First-principles data

monoclinic Sc3B5As8 (Pm); revTPSS (remark: doubtful: it includes the strain energy of another functional's geometry); enthalpy of formation: -0.17 eV atom⁻¹